Simulation summary

| Compound | Space group | Case | Method | Remark | Highest-frequency Γ mode without LO–TO splitting [cm-1] |
|---|---|---|---|---|---|
| tetragonal CaLa₂Ga₃ | P4/mmm | -1.2% [001] uniaxial strain | r²SCAN | without LO-TO splitting | 183 |